{"compound": "Nb₃Ru₆Co₂Ni", "space_group": "Pmm2", "method": "GGA-PBEsol", "theoretical band-gap energy [eV]": 0.00}
{"compound": "SnHfO₄", "space_group": "Cmmm", "method": "PW91", "theoretical minimum vertical band gap [eV]": 2.178}
{"compound": "NaAgBr₂", "space_group": "P3m1", "method": "PET-MAD-S 1.6 (machine-learned potential)", "elastic stiffness constant C44 [GPa]": 13.38, "ν_VRH": 0.330, "longitudinal sound speed in the polycrystalline material [km/s]": 3.150, "shear sound speed (polycrystalline) [km/s]": 1.588, "θD from elastic constants [K]": 180.7}
{"compound": "Au₂GeS₃", "space_group": "Cc", "method": "GGA-PBEsol", "remark": "doubtful: the gap is so narrow that the bands may be inverted", "electron band mass [m₀]": 0.18}
{"compound": "CsSnClI₂", "space_group": "P4/mmm", "method": "GGA-PBE", "theoretical band-gap energy [eV]": 0.50}
{"compound": "TiNb3Ru4", "space_group": "Cmmm", "system": "-2% uniaxial strain along [100]", "method": "GGA-PBEsol", "density of electronic states g(E) within roughly 0.2 eV on either side of the Fermi level [states/eV per atom]": 1.039}
{"compound": "Pt₄SiPb₃", "space_group": "Pm", "method": "TPSS", "remark": "doubtful: it includes the strain energy of another functional's geometry", "ΔEf [eV atom⁻¹]": -0.21}
{"compound": "MoAs", "space_group": "P6₃/mmc", "method": "PET-OMat-S (machine-learned potential)", "cell volume per atom [Å³/atom]": 16.3}
{"compound": "BeZnS₂", "space_group": "R3m", "system": "+2% biaxial strain in the (0001) plane", "method": "DFT-LDA", "reciprocal of the direction-averaged inverse hole effective mass [m₀]": 0.485}
{"compound": "Sn₃Ge₂Si", "space_group": "Cm", "method": "r²SCAN", "density of electronic states g(E) within roughly 0.2 eV on either side of the Fermi level [states/eV per atom]": 0.034}
{"compound": "NaLaHf₂O₆", "space_group": "Amm2", "method": "r²SCAN", "remark": "doubtful", "electron band mass [m₀]": 0.78}
{"compound": "Mg₂CdZnO₄", "space_group": "P4/mmm", "system": "-1.5% biaxial strain in the (100) plane, other dimensions held", "method": "GGA-PBE", "remark": "without LO-TO splitting", "highest optical phonon frequency at Γ [cm⁻¹]": 583}
{"compound": "In3NSb2", "space_group": "Immm", "method": "r2SCAN+D4", "density of electronic states g(E) within roughly 0.2 eV on either side of the Fermi level [states/eV per atom]": 0.315}
{"compound": "Th₂Fe₁₇", "space_group": "R3̄m", "method": "MACE-MPA-0 (machine-learned potential)", "lowest optical phonon frequency at Γ (imaginary shown as negative) [cm⁻¹]": 52.97}
{"compound": "Ag₃Bi", "space_group": "Pm3̄m", "method": "PET-OMAD-S (machine-learned potential)", "cell volume per atom [Å³/atom]": 19.6}
{"compound": "hcp Ni", "space_group": "P63/mmc", "system": "+1.5% biaxial strain in the (0001) plane", "method": "PET-OMat-S (machine-learned potential)", "strain energy Es [meV/atom]": 5.683, "average in-plane normal stress (+ tensile, − compressive) [GPa]": 5.351}
{"compound": "Nb2VN3", "space_group": "Immm", "system": "at 1.5 GPa", "method": "GGA-PBEsol", "maximum first-shell bond length around vanadium [Å]": 2.151, "volume change [%]": -0.460}
{"compound": "Zn2SeTe", "space_group": "R-3m", "method": "r²SCAN", "ΔEf [eV atom⁻¹]": -0.35}
{"compound": "Al₂PCl₂Br", "space_group": "P2/m", "method": "DFT-LDA", "theoretical band-gap energy [eV]": 1.77}
{"compound": "PbMn₅SeTe₅", "space_group": "P3m1", "method": "MACE-MPA-0 (machine-learned potential)", "remark": "without LO-TO splitting", "highest optical phonon frequency at Γ [cm⁻¹]": 207}
{"compound": "InBNP", "space_group": "P6̄m2", "method": "PBE+D3", "lowest optical phonon frequency at Γ (imaginary shown as negative) [cm⁻¹]": -138.7}
{"compound": "CoNi₃GeSi₃", "space_group": "Pm", "system": "+2% biaxial strain in the (001) plane, other dimensions held", "method": "GGA-PBEsol", "⟨dNN⟩ [Å]": 2.297, "distance from germanium to the closest atom in its first coordination shell [Å]": 2.340, "maximum first-shell bond length around germanium [Å]": 2.720}
{"compound": "IrRuNi2Si4", "space_group": "Pm", "method": "PET-OMat-S (machine-learned potential)", "remark": "without LO-TO splitting", "highest optical phonon frequency at Γ [cm⁻¹]": 417}
{"compound": "C14 Laves phase TaFe₂", "method": "EAM (force field)", "cell volume per atom [Å³/atom]": 13.0}
{"compound": "TaNbAsP", "space_group": "Cm", "system": "-2.25% biaxial strain in the (010) plane, other dimensions held", "method": "DFT-LDA", "density of electronic states g(E) within roughly 0.2 eV on either side of the Fermi level [states/eV per atom]": 0.152}
{"compound": "PbGeC₂", "space_group": "P3m1", "method": "GGA-PBEsol", "volumetric mass density [g/cm^3]": 8.453, "⟨dNN⟩ [Å]": 2.066, "lattice constant a [Å]": 3.467, "c-axis length [Å]": 11.47, "mean distance d_avg of the 4 nearest atoms from the Ge site [Å]": 2.061}
{"compound": "Cu₂ZnSnO₄", "space_group": "P4mm", "system": "at 3 GPa", "method": "PBE+D3(BJ)", "density of electronic states g(E) within roughly 0.2 eV on either side of the Fermi level [states/eV per atom]": 0.332}
{"compound": "1T-WTe₂", "method": "MACE-MPA-0 (machine-learned potential)", "remark": "doubtful: it includes the strain energy of another functional's geometry", "ΔEf [eV atom⁻¹]": 0.05, "experiment": "WTe2 (Pmn21): formation enthalpy -38 kJ/mol (single crystal, 298.15 K, fluorine combustion calorimetry)"}
{"compound": "Si₃C", "space_group": "P3m1", "system": "+0.8% biaxial strain in the (0001) plane", "method": "GGA-PBEsol", "cell volume per atom [Å³/atom]": 15.0}
{"compound": "Hf₃TiN₄", "space_group": "Cmmm", "system": "+2% biaxial strain in the (100) plane, other dimensions held", "method": "r²SCAN", "⟨dNN⟩ [Å]": 2.251, "distance from hafnium to the closest atom in its first coordination shell [Å]": 2.252, "maximum first-shell bond length around hafnium [Å]": 2.273}
{"compound": "Fe7Pt4Ni3", "space_group": "Pm", "method": "GGA-PBEsol", "density of electronic states g(E) within roughly 0.4 eV on either side of the Fermi level [states/eV per atom]": 0.773, "spin polarization near the Fermi level [%]": -31.23, "largest local magnetic moment (spin contribution) [μB]": 2.778}
{"compound": "ScAlP₂", "space_group": "P3m1", "system": "at 4 GPa", "method": "GW (G₀W₀@PBEsol)", "theoretical minimum vertical band gap [eV]": 2.636}